Calculated properties

When BaSr$_3$Bi$_2$O(110) [No. 107] (top layer a half-occupied layer of Sr, then BaSrBi$_2$O, from the bulk band edges) is calculated with HSE06 hybrid DFT, the VBM depth below vacuum is 2.57 eV.

When O vacancy in BaBiSbO6 [P-31c] is calculated with r²SCAN with HSE06 band edges (remark: further charges may be stable), the E$_{ZPL}$ (electron capture, initial charge +2) is 1.79 eV, the lattice relaxation energy for electron capture by the +2 charge state is 1.10 eV, the avg. phonon energy (e⁻ capture at q = +2) is 39 meV, the Huang–Rhys factor (lower bound) for electron capture in the +2 charge state is 28.2, the classical ΔE$_b$ for nonradiative electron capture at charge +2 is 0.11 eV and the emission maximum assuming radiative electron capture by a center of charge +2 is 0.69 eV.

We ran r2SCAN meta-GGA on the (10-10) surface of RhPb [P6/mmm] (ending in half a plane of RhPb over Pb) and found that its E$_{vac}$ − E$_F$ is 3.97 eV.

We ran r²SCAN with HSE06 band edges on a magnesium self-interstitial in HP-clinoenstatite MgSiO$_3$ (remark: further charges may be stable) and found that its trap level E$_t$ − E$_v$ (0/2+) is 4.28 eV and its trap depth E$_c$ − E$_t$ (0/2+) is 2.36 eV.

When an indium substitutional on cadmium in Cu$_2$CdGeSe$_4$ [No. 31] (optimal growth conditions for forming the defect) is calculated with r²SCAN with HSE06 band edges, the defect formation energy of the +1 charge state for E$_F$ at the valence band edge is -0.15 eV and the defect formation energy of the 0 charge state for E$_F$ at the valence band edge is 0.78 eV.

We ran r²SCAN+rVV10 with HSE06 band edges on Mo vacancy in WMoS4 [Cmm2] (in the growth that favours it most) (remark: further charges may be stable) and found that its defect formation energy of the +1 charge state for E$_F$ at the valence band edge is 4.10 eV, its defect formation energy of the 0 charge state for E$_F$ at the valence band edge is 3.88 eV, its defect formation energy of the -1 charge state for E$_F$ at the valence band edge is 4.28 eV, its defect formation energy of the -2 charge state for E$_F$ at the valence band edge is 5.17 eV, its defect formation energy of the -3 charge state for E$_F$ at the valence band edge is 6.54 eV and its defect formation energy of the -4 charge state for E$_F$ at the valence band edge is 8.36 eV.

We ran r²SCAN with HSE06 band edges on an antimony-site vacancy in Ba$_2$DySbO$_6$ [No. 225] and found that its E$_{ZPL}$ (electron capture, initial charge -1) is 3.05 eV, its lattice relaxation energy for electron capture by the -1 charge state is 2.85 eV, its avg. phonon energy (e⁻ capture at q = -1) is 40 meV, its Huang–Rhys factor (lower bound) for electron capture in the -1 charge state is 70.6 and its classical ΔE$_b$ for nonradiative electron capture at charge -1 is 0.00 eV.

We ran r2SCAN meta-GGA on Y$_3$Pd$_3$InAl$_2$(010) [No. 38] (top layer Pd, then Y) and found that its E$_{vac}$ − E$_F$ is 3.55 eV.

When Fr$_2$BeH$_4$ [No. 62] is calculated with r2SCAN meta-GGA, the shortest Be–H bond length is 1.47 Å and the shortest Fr–H bond length is 3.10 Å.

When a fluorine substitutional on tellurium in Cd$_4$TeSe$_3$ [No. 25] is calculated with DD-RSH-CAM (remark: further charges may be stable), the trap level E$_t$ − E$_v$ (-/+) is 1.68 eV and the trap depth E$_c$ − E$_t$ (-/+) is 0.02 eV.

When the (0001) surface of Sr5Al9 [R-3m] (ending in half a plane of Sr over Al) is calculated with r2SCAN meta-GGA, the mean tensile surface stress (τ$_{11}$ + τ$_{22}$)/2 is 0.2 N/m.

We ran HSE06 hybrid DFT on MgZn$_2$N$_2$(01$\bar{1}$1) [No. 164] (top layer N, then MgZn$_2$, from the bulk band edges) and found that its E$_{vac}$ − E$_{CBM}$ is 1.89 eV.